hydroxylated α-Al2O3(0001) surface with 15.3 bridging OH groups per nm², Al atom (in AlClHO; bonded to O and Cl, and to 3 O of the surface) of the adsorbed product of the step O-AlCl2* + H2O → O-AlCl(OH)* + HCl (earlier: AlCl3 monomer binds at O-H and loses Cl as HCl), areal coverage of 0.73 per square nanometer | HSE06 ΔSCF on r²SCAN+rVV10 geometries (remark: its lab check passed, but had no case like this; the product may have lower forms) | core-level Al 2p3/2 binding-energy shift (relative to the substrate's own line) 0.74 eV
AlN(0001) surface with 3/4 of the topmost Al atoms terminated by NH2 and the remaining 1/4 by NH3, surface Al atom (bonded to 3 N, and to F of the adsorbate; 1.9 Å below the adsorbate-free surface's top heavy atom) beside reacted HF (split into F (on Al) and H (on N)), areal coverage of 1.00 per square nanometer | HSE06 ΔSCF on r²SCAN+rVV10 geometries (remark: its lab check passed, but had no case like this; the slab has an unscreened polarization field; the slab's own field lowers the top's lines by roughly 0.55 eV against the substrate's; other products may be lower) | core-level Al 2p3/2 binding-energy shift (relative to the substrate's own line) 0.04 eV